Calculated properties

When Ti3TlN (Pm-3m) is calculated with r²SCAN, the D_calc is 8.07 g/cm3, the energy relative to competing phases is 37 meV per atom, the atomization energy per atom is 5.04 eV atom⁻¹ and the DOS at EF is 0.42 per eV per atom. When ternary skutterudite Ge3Ir2S3 (R-3) is calculated with r²SCAN, the D_calc is 8.01 g/cm3, the energy relative to competing phases is -104 meV per atom and the atomization energy per atom is 4.93 eV atom⁻¹. When IrGe1.5S1.5 (alloy, skutterudite-type, ordered anions, R-3) is measured, the density is 8.12 g/cm³ (298 K, X-ray density). We ran r2SCAN+rVV10 on Ag₄TeO₅ (#15) and found that its D_calc is 7.93 g/cm3, its energy relative to competing phases is -4 meV per atom and its atomization energy per atom is 3.52 eV atom⁻¹. We ran r²SCAN on CuSc₂S (#63) and found that its D_calc is 4.34 g/cm3, its energy relative to competing phases is -1 meV per atom, its atomization energy per atom is 4.92 eV atom⁻¹ and its DOS at EF is 0.49 per eV per atom. When Sr₂OCN₂ (#15) is calculated with rev-vdW-DF2, the D_calc is 3.97 g/cm3 and the energy relative to competing phases is 58 meV per atom. When Ba3Ir(CN)3 (P63/m) is calculated with r²SCAN, the D_calc is 5.26 g/cm3, the energy relative to competing phases is -127 meV per atom and the atomization energy per atom is 5.83 eV atom⁻¹. When InMgHo (#189) is calculated with r2SCAN+rVV10, the D_calc is 6.83 g/cm3, the energy relative to competing phases is -91 meV per atom and the DOS at EF is 0.13 per eV per atom. We ran PBEsol on PbCoGe (#216) and found that its D_calc is 10.28 g/cm3, its energy relative to competing phases is 397 meV per atom and its DOS at EF is 0.57 per eV per atom. When Re2N (P63/mmc) is calculated with r²SCAN, the D_calc is 18.74 g/cm3, the atomization energy per atom is 6.68 eV atom⁻¹ and the DOS at EF is 0.33 per eV per atom. We ran r2SCAN+rVV10 on HgAg₂GeTe₄ (#82) and found that its D_calc is 6.55 g/cm3, its energy relative to competing phases is 7 meV per atom and its atomization energy per atom is 2.73 eV atom⁻¹. When Ga₂TeS₂ (#109) is calculated with r2SCAN+rVV10, the D_calc is 4.34 g/cm3, the energy relative to competing phases is -18 meV per atom and the atomization energy per atom is 3.63 eV atom⁻¹. We ran r2SCAN+rVV10 on InPdCa (#189) and found that its D_calc is 6.52 g/cm3, its energy relative to competing phases is 23 meV per atom, its atomization energy per atom is 3.84 eV atom⁻¹ and its DOS at EF is 0.60 per eV per atom. When Ti3SnO8 (P2) is calculated with PBEsol, the D_calc is 5.10 g/cm3 and the energy relative to competing phases is 28 meV per atom. We ran r²SCAN on Sc₂SbS (#62) and found that its D_calc is 4.58 g/cm3, its energy relative to competing phases is -9 meV per atom, its atomization energy per atom is 5.02 eV atom⁻¹ and its DOS at EF is 0.36 per eV per atom. When BeHg₃Te₄ (#215) is calculated with r2SCAN+rVV10, the D_calc is 7.46 g/cm3, the energy relative to competing phases is 28 meV per atom and the atomization energy per atom is 2.22 eV atom⁻¹. When Pd₄Hf₃Ge₄ (#71) is calculated with r²SCAN, the D_calc is 11.27 g/cm3, the energy relative to competing phases is 87 meV per atom, the atomization energy per atom is 5.33 eV atom⁻¹ and the DOS at EF is 0.24 per eV per atom. We ran r2SCAN+rVV10 on AlGaSb₂ (#160) and found that its D_calc is 4.89 g/cm3, its energy relative to competing phases is 3 meV per atom and its atomization energy per atom is 3.30 eV atom⁻¹. When RuBa₄O₆ (#167) is calculated with r²SCAN, the D_calc is 6.47 g/cm3, the energy relative to competing phases is 2 meV per atom and the atomization energy per atom is 5.31 eV atom⁻¹. When In₁₁Sr₃ (#71) is calculated with r²SCAN, the D_calc is 6.36 g/cm3, the energy relative to competing phases is 7 meV per atom, the atomization energy per atom is 2.69 eV atom⁻¹ and the DOS at EF is 0.38 per eV per atom. When LaCa₂N (#166) is calculated with r²SCAN, the D_calc is 3.32 g/cm3, the energy relative to competing phases is 86 meV per atom, the atomization energy per atom is 3.91 eV atom⁻¹ and the DOS at EF is 0.76 per eV per atom. We ran r²SCAN on Ni₁₂Dy₂As₇ (#174) and found that its D_calc is 9.09 g/cm3, its energy relative to competing phases is -7 meV per atom and its DOS at EF is 0.51 per eV per atom. When AuGeTe (#31) is calculated with r2SCAN+D4, the D_calc is 8.50 g/cm3, the energy relative to competing phases is 42 meV per atom and the DOS at EF is 0.32 per eV per atom. We ran r²SCAN on NaO (#221) and found that its D_calc is 2.88 g/cm3, its energy relative to competing phases is 377 meV per atom, its atomization energy per atom is 2.78 eV atom⁻¹ and its DOS at EF is 0.37 per eV per atom. As measured, NaO (hexagonal, P-62m) has a density of 2.6 g/cm³. We ran optB88-vdW on Na6Ag7 (R-3m) and found that its D_calc is 5.16 g/cm3, its energy relative to competing phases is 4 meV per atom and its DOS at EF is 0.32 per eV per atom.